Calculated properties

compound & case & functional & remark & result \\
\hline
a-InGaZnO$_{4}$ (cooling rate 3 K/ps) & O atom (neighbours Ga at 1.90 Å (which has 3 O), Zn at 1.97 Å (4 O), In at 2.19 Å (5 O), In at 2.32 Å (5 O); 2.32 Å from the defect) at an O vacancy (charge +1; the missing O was bonded to 1 In, 1 Ga and 2 Zn; nearest metals Ga at 1.6 Å, In at 2.1 Å, Zn at 2.5 Å, Zn at 2.5 Å and Zn at 3.7 Å) & LAK on r2SCAN geometries & not checked against measurements; a learned potential made the glass; this form is never the stable one in HSE06 & ¹⁷O isotropic hfcc -70.4 MHz; principal ¹⁷O hyperfine coupling constant of smallest magnitude -59.6 MHz; intermediate-magnitude principal component of the oxygen-17 hyperfine interaction -60.0 MHz; largest-magnitude ¹⁷O A-tensor principal component -91.7 MHz \\
amorphous SiO$_{2}$ with 4.1 OH/nm² & reaction [C2H2N3]* + HfCl4 → Cl* + [C2H2N3]HfCl3 at a full inhibitor layer of 1,2,4-triazole (bound by triazole + OH* → C2H2N3* + H2O; 3.4 per nm²), less one molecule per cell,, in-plane cell area 1.45 nm², pressure of the gas 10 Pa & transition-state theory on rev-vdW-DF2//r2SCAN+rVV10 & not checked against measurements; one patch of a glass that a learned potential made; the slab has a lower form; with estimated vibrations & base-10 logarithm of the per-site net rate in s⁻¹ at 150 °C, assuming no competing reactions -5.4; base-10 logarithm of the per-site net rate in s⁻¹ at 250 °C, assuming no competing reactions -2.6; base-10 logarithm of the per-site net rate in s⁻¹ at 350 °C, assuming no competing reactions -2.4 \\